First-principles data

formula & symmetry & case & functional & remark & result \\
\hline
WC-type ZrSe & - & (11-20) surface & r2SCAN meta-GGA & - & surface energy σ 1.54 J m⁻² \\
CsCl-type GdAu & - & - & r2SCAN meta-GGA & - & maximum atomic magnetic moment μ_max 7.18 μB; magnetic polarization J 0.00 T; abs((N_↑ − N_↓)/(N_↑ + N_↓)) at EF 0.00 %; ferromagnetic stabilization energy relative to the lowest competing magnetic order -29 meV per magnetic atom \\
hexagonal Ba3 C3 Co1 N3 & P6_3/m & - & r2SCAN meta-GGA & - & theoretical density 4.43 g/cc; energy above the convex hull of competing phases -135 meV/atom; cohesive energy 5.54 eV per atom \\
Ga2GeTe & I-42d & - & r2SCAN with the gap of HSE06, with independent particles & - & imaginary refractive index k of the film at 365 nm 1.81; refractive index n of the film at 365 nm 3.68 \\
orthorhombic Ge4 Li1 Sc4 & Pnma & (111) surface & r2SCAN meta-GGA & - & surface energy σ 1.28 J m⁻² \\
hexagonal Fe3 Si1 Zr2 & P6_3/mmc & (20-21) surface & r2SCAN meta-GGA & - & surface energy σ 2.38 J m⁻² \\
GaSn2Bi & R3m & - & r2SCAN meta-GGA & - & magnetic moment 0.00 μ_B/atom \\
Hf4N3 & R-3m & - & r2SCAN meta-GGA & - & atomic volume 13.2 Å³/atom \\
CuIn3P2S2 & P-4m2 & - & r2SCAN meta-GGA & - & lattice thermal conductivity along the a axis at 300 K from the Boltzmann transport equation with r2SCAN 8.20 W/m·K; b-axis lattice thermal conductivity at 300 K from the Boltzmann transport equation with r2SCAN 8.20 W/m·K; lattice thermal conductivity along the c axis at 300 K (BTE, r2SCAN) 6.40 W/m·K; phonon mean-free-path at a normalised accumulated thermal conductivity of 0.5 at 300 K (Peierls–Boltzmann equation, r²SCAN) 128.5 nm; direction-averaged phonon thermal conductivity of the isotopically pure crystal at 300 K from the Boltzmann transport equation with r2SCAN 7.62 W/m·K; τ_4ph⁻¹/τ_tot⁻¹ for heat-carrying modes (r2SCAN-BTE, T = 300 K) 21.1 % \\
orthorhombic Hg2 S3 Zn1 & Cmc2_1 & - & Boltzmann equation in r2SCAN & - & r2SCAN BTE coherent share of κ_lat at 300 K 15.02 %; κL,max/κL,min at 300 K (r2SCAN, BTE) 1.50; r2SCAN BTE phonon thermal conductivity κph in the direction of poorest heat conduction at 300 K 0.66 W/m·K; mean phonon Γ/ω at 300 K (r2SCAN BTE) 4.75 %; average κL (r2SCAN, 300 K) 0.783 W/m·K \\
BeZnSi2P4 & I-4 & - & Boltzmann equation in r2SCAN & - & r2SCAN BTE coherent share of κ_lat at 300 K 0.17 %; κL,max/κL,min at 300 K (r2SCAN, BTE) 1.08; lattice thermal conductivity along the least conductive direction at 300 K (r2SCAN) 37.65 W/m·K; mean phonon Γ/ω at 300 K (r2SCAN BTE) 0.37 %; Tr(κL)/3 at 300 K from DFT (r2SCAN) and the Boltzmann transport equation 39.59 W/m·K \\
orthorhombic chromous orthosilicate & Fddd & temperature: 600 & Boltzmann equation in PET-OMat, on a structure that the potential relaxed and DFT didn't & without scattering by spins & MLIP-based phonon thermal conductivity in the b direction at 600 K from Boltzmann transport theory 1.43 W/m·K; lattice thermal conductivity along the c axis at 600 K (BTE, MLIP) 4.17 W/m·K \\
tetragonal La1 O1 P1 Zn1 & P4/nmm & - & r2SCAN meta-GGA & - & lattice thermal conductivity along the a axis at 300 K from the Boltzmann transport equation with r2SCAN 10.06 W/m·K; b-axis lattice thermal conductivity at 300 K from the Boltzmann transport equation with r2SCAN 10.06 W/m·K; lattice thermal conductivity along the c axis at 300 K (BTE, r2SCAN) 3.73 W/m·K; phonon mean-free-path at a normalised accumulated thermal conductivity of 0.5 at 300 K (Peierls–Boltzmann equation, r²SCAN) 30.5 nm; direction-averaged phonon thermal conductivity of the isotopically pure crystal at 300 K from the Boltzmann transport equation with r2SCAN 8.06 W/m·K; τ_4ph⁻¹/τ_tot⁻¹ for heat-carrying modes (r2SCAN-BTE, T = 300 K) 6.8 % \\
Ta2W & I4/mmm & - & r2SCAN+rVV10 & - & theoretical density 17.68 g/cc; energy above the convex hull of competing phases -1 meV/atom; cohesive energy 8.44 eV per atom; density of states at the Fermi level 0.88 per eV per atom \\
ZnHfO3 & R-3c & - & TASK & - & calculated E_gap 5.25 eV \\
monoclinic potassium heptafluoroprotactinate(V) & C2/c & - & r2SCAN+rVV10 & - & calculated E_gap 4.63 eV \\
orthorhombic F1 O7 Ru1 Ta2 & Cmmm & - & Boltzmann equation in r2SCAN & - & r2SCAN BTE coherent share of κ_lat at 300 K 4.24 %; mean phonon Γ/ω (r2SCAN, 300 K) 2.2 % \\
tetragonal Ga1 Mo1 O4 & I4_1md & - & r2SCAN+U, with HSE06's ε∞ & - & static dielectric constant ε0 27.0 \\
orthorhombic zinc monoantimonide & - & - & r2SCAN meta-GGA & - & EPC constant λ at a p-type doping level of 0.1 holes/atom (r2SCAN) 0.55; r2SCAN logarithmically averaged phonon energy ħω_log at a doping of 0.1 holes per atom 10.2 meV; anisotropic Tc at a doping of 0.1 holes per atom (r2SCAN) 1.8 K; r2SCAN superconducting transition temperature at a doping of 0.1 holes per atom 1.8 K \\
orthorhombic Se5 Y1 & Cmcm & (041) surface & r2SCAN+rVV10 & - & surface energy σ 0.21 J m⁻² \\
Ni2Se & Cmcm & - & r2SCAN meta-GGA & - & formation energy -0.19 eV per atom \\
rhombohedral Rb1 Sb2 Sn2 & R-3m & - & r2SCAN+rVV10 & - & CIELAB a* − b* 13.6 \\
SrAuAs & P63/mmc & (10-12) surface & r2SCAN meta-GGA & - & surface energy σ 0.70 J m⁻² \\
orthorhombic Cd1 Cl1 Nb1 O3 & Pnma & - & r2SCAN+rVV10 & - & atomic volume 16.4 Å³/atom \\